- SnGe3Se2Te2 (space group Pm), +2.25% shear strain between [010] and [001]: rev-vdW-DF2 mean distance to the nearest neighbour 2.700 Å, shortest distance from Ge to its first shell of neighbours 2.575 Å, longest distance from Ge to its first shell of neighbours 3.290 Å
- monoclinic WVSiGe₃ (space group C2): PET-OMat-S (machine-learned potential) bulk modulus 156 GPa
- tetragonal Ru₂PtNiAl₄ (space group P4mm): optB88-vdW volume 13.5 Å³ per atom
- MgAg2SnSe4 (space group I-4): DFT-r2SCAN mean electron mass 0.12 electron masses
- rhombohedral MgCN₂ (space group R3̄m), -1.5% biaxial strain in the (11-20) plane, other dimensions held: DFT-r2SCAN (remark: doubtful) mean electron mass 0.95 electron masses
- cubic perovskite TlNiF₃: DFT-r2SCAN (remark: not the ground state) bulk modulus 91 GPa
- YScAl6 (space group P4/mmm): DFT-r2SCAN volume 18.1 Å³ per atom
- Sc5Co4Sb (space group P4/mmm): vdW-DF-cx net moment 0.04 μB per atom
- hexagonal RbGdS₂ (space group P6₃/mmc): DFT-PBEsol net moment 1.75 μB per atom
- tetragonal FeRhPt (space group P4/nmm): DFT-r2SCAN (remark: doubtful: it includes the strain energy of another functional's geometry) energy of formation -0.14 eV per atom
- cubic CaAlBr₆ (space group Fm3̄m): DFT-HSE06 (remark: doubtful: it includes the strain energy of another functional's geometry) energy of formation -1.21 eV per atom
- Hg₆TeS₃Se₂, atomically thin sheet, +1.6% biaxial strain in its plane: CHGNet 0.3.0 (machine-learned potential) energy relative to the unstrained cell 1.104 meV/atom, mean in-plane stress, positive in tension 0.318 N/m
- LaPdP (space group P63/mmc): PET-OMAD-S (machine-learned potential) shear modulus (Hill average) 45.22 GPa, Young's modulus (Hill average) 119.2 GPa, elastic constant C11 194.3 GPa, elastic constant C12 91.19 GPa, elastic constant C13 75.07 GPa, elastic constant C33 135.3 GPa
- orthorhombic GeH₃Br (space group Cmc2₁): rVV10 lowest optical phonon at the zone centre (negative if imaginary) 43.39 cm⁻¹
- In3GaAl2N6 (space group Cm): DFT-r2SCAN energy relative to the Pm order with 50% unlike pairs 0.182 meV/atom
- PbH4 (space group I-43m): r2SCAN+D3(BJ) (remark: doubtful) hole mass (harmonic mean over directions) 0.781 m_e